monoclinic InGa₃N₃As (space group Cm), phosphorus substitutional on nitrogen (next to 3 Ga and 1 In), substitution level 1/12
functional: HSE06
remark: doubtful: it includes the strain energy of another functional's geometry
substitution energy: -0.43 eV

orthorhombic In₅GaAs₄Sb₂ (space group Pmm2), tin substitutional on indium (site 1 of 5), substitution level 1/10
functional: LDA
remark: doubtful: it includes the strain energy of another functional's geometry
substitution energy: 0.72 eV

trigonal TiSi₂ (space group P3₂12), tin substitutional on titanium, substitution level 1/9
functional: optB88-vdW
remark: doubtful: it includes the strain energy of another functional's geometry
substitution energy: 4.35 eV

rhombohedral AgGaTe₂ (space group R3m), sulfur substitutional on tellurium (next to 1 Ag and 3 Ga), substitution level 1/14
functional: revTPSS
remark: doubtful: it includes the strain energy of another functional's geometry
substitution energy: 0.06 eV

orthorhombic MgHf₂In₃ (space group Cmmm), aluminum substitutional on magnesium, substitution level 1/6
functional: r2SCAN
substitution energy: 0.16 eV

monoclinic ScRh₄ (space group C2/m), lutetium substitutional on scandium, substitution level 1/6
functional: HSE06
remark: doubtful: it includes the strain energy of another functional's geometry
substitution energy: 0.45 eV

ScCu4Al (space group F-43m), Ga substituting for Al, 1 in 4
functional: HSE06
substitution energy: 0.03 eV

A15 Nb₃Ge, yttrium substitutional on niobium, substitution level 1/24
functional: mBEEF
remark: doubtful: it includes the strain energy of another functional's geometry
substitution energy: 1.55 eV